DFT results

Within DFT (LDA), polar orthorhombic (Pca21) HfO2 ((101) film at -3% biaxial strain, single domain, axis 1 the long one and 3 along the polarization as counted from fluorite) (remark: not checked against measurements) is found to have a piezoelectric stress coefficient e33 of -1.96 C/m², a piezoelectric stress coefficient e31 of -1.19 C/m², a piezoelectric stress coefficient e32 of -1.90 C/m², a piezoelectric stress coefficient e15 of -0.16 C/m² and a piezoelectric stress coefficient e24 of 0.69 C/m². Within r²SCAN+rVV10, wurtzite AlN alloyed with Ca and Ti at 4.17% and 4.17% of the cation sites, respectively (zero stress, one Al44Ca2Ti2N48 special quasirandom structure (SQS), single-domain) (remark: not checked against measurements) is found to have a piezoelectric stress coefficient e33 of 1.62 C/m², a piezoelectric stress coefficient e31 of -0.58 C/m², a piezoelectric stress coefficient e15 of -0.31 C/m² and an e31,f piezoelectric coefficient of a substrate-clamped film of -1.14 C/m². wurtzite AlN with Ca on 8.33% of the cation sites and Ti on 8.33% of the cation sites ((0001) film at -2% biaxial strain, one quasi-random Al40Ca4Ti4N48 cell, single domain) was studied in r²SCAN+rVV10 (remark: not checked against measurements), where its piezoelectric stress coefficient e33 equals 1.24 C/m², its piezoelectric stress coefficient e31 equals -0.64 C/m², its piezoelectric stress coefficient e15 equals -0.47 C/m² and its e31,f piezoelectric coefficient of a substrate-clamped film equals -1.07 C/m². wurtzite AlN with oxygen substituted on 6.25% of anion sites and a compensating cation-vacancy concentration of 2.08% of cation sites ((0001) film at -3% biaxial strain, Al47N45O3 cell, single domain) was studied in r²SCAN+rVV10 (remark: not checked against measurements), where its piezoelectric stress coefficient e33 equals 1.00 C/m², its piezoelectric stress coefficient e31 equals -0.79 C/m², its piezoelectric stress coefficient e15 equals -0.53 C/m² and its e31,f piezoelectric coefficient of a substrate-clamped film equals -1.03 C/m².